| compound | space group | method | remark | formation energy [eV/atom] |
|---|---|---|---|---|
| YAu2GaAl | No. 129 | r2SCAN meta-GGA | - | -0.75 |
| BNT | No. 12 | HSE06 hybrid DFT | - | -2.47 |
| TiNbAlC | P-6m2 | SevenNet-0 (machine-learned potential) | - | -0.67 |
| HgMnSSe | No. 8 | DFT (PBEsol) | - | -0.25 |
| Ta2NbSiC4 | No. 156 | PET-OMAD-S (machine-learned potential) | - | 0.05 |
| CaGe2O5 | No. 2 | AM05 | doubtful: it includes the strain energy of another functional's geometry | -2.04 |
| AuZn5Ga4 | No. 166 | DFT (PBEsol) | - | 0.00 |
| V2Ti3Hf2N7 | No. 160 | PET-OMat-S (machine-learned potential) | - | -1.54 |